Calculated properties

TiGeO4 (Pmn2_1, No. 31), (100) surface, thickness t = 8.7 Å / LDA+U / electron affinity χ 4.43 eV
Ti3AlC2 MAX phase, substitutional B impurity at the C site, 25% B doping / r²SCAN / density of states N(E) averaged over approximately EF ± 0.4 eV 0.422 states/eV per atom
Hg2STe (R3m), (11-20) surface, 8.8 Å film / r²SCAN / surface energy σ 0.09 J/m²
α-Ti, neutral C interstitial, 36-atom supercell, elemental reference states / MACE-MPA-0 (machine-learned potential) / defect formation energy -1.61 eV
Al4PAs2Sb (Pm, No. 6), neutral vacant As site (site 2 of 2), periodic cell with 32 atoms / PBE / average displacement of first-nearest-neighbor atoms away from the defect site -0.125 angstrom / largest atomic shift in the host crystal 0.871 angstrom
Co2NiSi6 (P-3m1, No. 164), neutral vacant Ni site, periodic cell with 36 atoms / LDA / average displacement of first-nearest-neighbor atoms away from the defect site -0.069 angstrom / largest atomic shift in the host crystal 0.086 angstrom
wurtzite AlAs (P6_3mc, No. 186), substitutional Ge impurity at the Al site, 12.5% Ge doping / PBE / calculated max. energy gap near EF 0.356 eV / calculated HOMO-LUMO gap 0.000 eV [expt.: undoped AlAs (cubic, F-43m): band gap = 2.16 eV (indirect)]
AgFeAs (P4/nmm, No. 129), (001) surface, thickness t = 18.3 Å / PBEsol (remark: doubtful) / E_vac − EF 3.63 eV
CdZnS2 (P6_3mc, No. 186), (10-10) surface, thickness t = 3.5 Å / HSE06 / ionisation energy 6.42 eV
TiSnS4 (P2/m), sheet, 2 layers / vdW-DF-cx / cleaving energy 0.44 J/m²
ScVNi3N5 (Amm2) / MACE-MPA-0 (machine-learned potential) / enthalpy of formation 0.00 eV atom⁻¹
NbC, slab model of the (001) surface, thickness ≈ 9 Å, Cr substituted for the outermost Nb / PBEsol / E_vac − EF 4.74 eV